First-principles data

shorted FeCAP made of (001)-oriented Pca21 Hf0.5Zr0.5O2 and W(110) electrodes, 8 cation layers thick, ordered cation sublattice, bcc W matched to the film's in-plane cell, single-domain model with abrupt interfaces, polarization taken relative to cubic fluorite, Nb-substituted first electrode plane at the top interface, polarization pointing away from that interface by TASK on r2SCAN+rVV10 geometries (remark: not checked against measurements) -> ΔSBH_n (top interface, relative to unmodified) -0.44 eV
ferroelectric Pca2_1 Hf0.5Zr0.5O2(001) film sandwiched between Ti-terminated TiN(111) electrodes under short-circuit conditions, t = 8 cation planes, cation-ordered alloy, rock-salt TiN strained to lattice-match the film, sharp single-domain model, P measured from the cubic fluorite phase, Mo substituted for the electrode metal in its first plane at the top interface, P directed toward the top interface by PBEsol on r2SCAN+rVV10 geometries (remark: not checked against measurements; the reference film became distorted at an interface) -> ΔSBH_n (top interface, relative to unmodified) 1.38 eV